First-principles data

When substitutional K on the Ba site (KBa) in ordered Ba₀.₅Ca₀.₅NiSi (space group P4mm, no. 99) (substituted fraction x = 1/4) is calculated with DFT (r2SCAN), the substitutional energy is 1.17 eV.

When a (100)-oriented surface of Sr₂Pd₂Bi₃ (space group C2/m, no. 12) (5.3 Å thick film) is calculated with DFT (r2SCAN), the DOS near EF (about ±0.2 eV) is 0.279 states/eV per atom.